Simulation summary

We ran DFT (PBEsol) on Sr$_2$Cu (#12) and found that its lowest optical phonon at the zone centre (negative if imaginary) is 56.61 cm⁻¹.
When a TiRuCoGe(110) slab (#216) (4.2-Å-thick slab) is calculated with r2SCAN meta-GGA, the net moment is 0.11 μB per atom.
When ordered Ta$_{0.5}$Nb$_{0.5}$Au$_2$ (#65) is calculated with r2SCAN meta-GGA, the lattice constant a is 4.653 Å, the lattice constant b is 8.062 Å, the lattice constant c is 2.744 Å, the density is 17.13 g/cm³, the mean distance to the nearest neighbour is 2.706 Å and the mean distance from Nb to its 14 nearest neighbours is 2.979 Å.
We ran N12 on phosphorus replacing selenium (P$_{\mathrm{Se}}$) (site 1 of 7) in Cd$_5$Zn$_2$Se$_7$ (#8) (1 of 21 replaced) (remark: doubtful: it includes the strain energy of another functional's geometry) and found that its substitution energy is 1.99 eV.
When an ordered Hf$_{0.5}$Ti$_{0.5}$VN$_2$(11$\bar{2}$0) slab (#160) (6.0-Å-thick slab) is calculated with r2SCAN meta-GGA, the density of states within about 0.2 eV of the Fermi level is 0.550 states/eV per atom.
When PbSn$_2$ZnSe$_4$ (#1) is calculated with DFT (PBEsol), the lattice constant a is 4.146 Å, the lattice constant b is 6.783 Å, the lattice constant c is 8.081 Å, the density is 6.414 g/cm³, the mean distance to the nearest neighbour is 2.613 Å and the mean distance from Se to its nearest neighbour is 2.529 Å.
We ran DFT (PBEsol) on a NbW(111) slab (#227) (18.5-Å-thick slab) and found that its calculated band gap is 0.00 eV.
We ran DFT (PBEsol) on a neutral ruthenium-on-tantalum antisite (Ru$_{\mathrm{Ta}}$) (site 4 of 4) in Ta$_{15}$Ru (#221) (32-site supercell) and found that its density of states within about 0.4 eV of the Fermi level is 1.078 states/eV per atom.
When a TaNb$_2$Al$_9$(100) slab (#12) (8.5-Å-thick slab) is calculated with DFT (PBEsol), the work function is 4.18 eV.
We ran DFT (PBEsol) on bismuth replacing tellurium (Bi$_{\mathrm{Te}}$) (4-fold site) in Ca$_2$NiTe$_4$O$_{10}$Cl$_2$ (#2) (1 of 8 replaced) (remark: doubtful) and found that its calculated widest gap near the Fermi level is 0.424 eV.
When a CoCu$_7$(010) slab (#11) (3.7-Å-thick slab) is calculated with DFT (PBEsol), the net moment is 0.20 μB per atom.
We ran HSE06 hybrid DFT on a CaIrSn(10$\bar{1}$0) slab (#189) (18.6-Å-thick slab) (remark: doubtful: it includes the strain energy of another functional's geometry) and found that its surface energy is 1.14 J/m².
When a Zr$_2$CoS$_4$(010) slab (#8) (3.6-Å-thick slab) is calculated with DFT (PBEsol), the net moment is 0.14 μB per atom.
When a CoSn$_8$(10$\bar{1}$0) slab (#189) (6.9-Å-thick slab) is calculated with r2SCAN+rVV10, the work function is 4.24 eV.
When ZrSi$_2$ (#63) is calculated with HSE06 hybrid DFT, the calculated band gap is 0.00 eV. Experimentally, it has a band gap of 0 eV (metallic, no gap).
When a neutral copper-on-nickel antisite (Cu$_{\mathrm{Ni}}$) (site 1 of 2) in Ni$_2$CuAl$_3$ (#11) (24-atom simulation cell, with respect to the elemental phases) is calculated with r2SCAN meta-GGA, the defect formation energy is 0.94 eV.
We ran HSE06 hybrid DFT on the (11-20) surface of HgIn4P4S (R3m) (4.2 Å film) and found that its mean distance to the nearest neighbour is 2.455 Å, its distance between the film's outermost nuclei is 2.855 Å and its shortest distance between two atoms is 2.368 Å.
When a neutral cesium-site vacancy (V$_{\mathrm{Cs}}$) in CsKCdSn (#38) (32-atom simulation cell, with respect to the elemental phases) is calculated with PET-OMat-S (machine-learned potential), the defect formation energy is 0.70 eV.
When a Na$_2$HOBr(010) slab (#11) (7.4-Å-thick slab) is calculated with HLE16, the calculated band gap is 5.42 eV.
We ran TM on a neutral Al vacancy in Zr2Pt2GaAl (P-6m2) (36-atom cell) and found that its density of states within about 0.4 eV of the Fermi level is 0.677 states/eV per atom.
We ran r2SCAN meta-GGA on a neutral N vacancy (site 2 of 5) in Ga2B3N5 (Cm) (30-atom cell) and found that its largest shift of a host atom is 0.292 Å.
When Na9Li6Mg (R3m) (close pair) is calculated with DFT (PBEsol), the density of states within about 0.4 eV of the Fermi level is 0.499 states/eV per atom.
When a slab cut parallel to the (100) plane of MnAu$_3$ (approximately 8 Å thick, with Cu on the outermost Au sites) is calculated with DFT (PBEsol), the mean distance to the nearest neighbour is 2.549 Å, the height between the outermost atoms is 5.594 Å and the distance from a replaced site to the nearest atom of the rest of the film is 2.497 Å.
When VIrCoAl (#216) is calculated with DFT-LDA, the net moment is 0.49 μB per atom.